tetragonal LaNbSe4 in I41/a, biaxial ε∥ = -3%, (001) plane | PBE | lattice constant a: 6.544 Å | lattice constant c: 15.86 Å | density: 5.356 g/cm³ | mean distance to the nearest neighbour: 2.520 Å | shortest distance from Nb to its first shell of neighbours: 2.414 Å | longest distance from Nb to its first shell of neighbours: 2.414 Å
tetragonal ordered Ge0.9Si0.1 in I-4m2, biaxial ε∥ = +1.2%, (001) plane | r2SCAN | lattice constant a: 4.047 Å | lattice constant c: 27.92 Å | density: 4.953 g/cm³ | mean distance to the nearest neighbour: 2.454 Å | shortest distance from Si to its first shell of neighbours: 2.430 Å | longest distance from Si to its first shell of neighbours: 2.430 Å
monoclinic ordered Ta0.5Nb0.5P in C2, biaxial ε∥ = -1%, (010) plane | PBE | lattice constant a: 4.680 Å | lattice constant b: 11.52 Å | lattice constant c: 7.396 Å | density: 8.841 g/cm³ | mean distance to the nearest neighbour: 2.529 Å | shortest distance from Nb to its first shell of neighbours: 2.528 Å
orthorhombic HoFe4Si2 in Pmn21 | PBE | lattice constant a: 3.751 Å | lattice constant b: 7.148 Å | lattice constant c: 7.022 Å